DFT results

We ran r²SCAN on the Mössbauer signal from 119Sn nuclei in Hf1 Sn1 Ti6 (No. 38) and found that its δIS (Sn, rel. to CaSnO3 or SnO2) is 1.47 mm/s, its QS(Sn) is 0.45 mm/s, its electric field gradient Vzz at Sn is -5.03 ×10²¹ V/m² and its asymmetry parameter of the electric field gradient at Sn is 0.72.
We ran r²SCAN shifted to the HSE06 gap + spin-orbit coupling on KNaTeBr6 (P312) and found that its long-wavelength index of refraction is 2.10, its high-frequency dielectric constant is 4.39, its refractive index at a wavelength of 589 nm is 2.30, its static electronic birefringence is 0.004, its Δn(589 nm) is 0.015 and its Abbe value is 5.6.
When LiRh2Zn3 (Cmmm) is calculated with r²SCAN, the interband part of Im ε(ω) at a photon energy of 3 eV is 8.3 and the interband part of Im ε(ω) at a photon energy of 5 eV is 7.9.
We ran r²SCAN on Cu1 Ga2 Li4 Zn1 (No. 115) and found that its average Bader volume per Li atom is 3.5 Å³, its average Bader volume per Cu atom is 21.5 Å³, its average Bader volume per Zn atom is 22.9 Å³ and its average Bader volume per Ga atom is 25.7 Å³.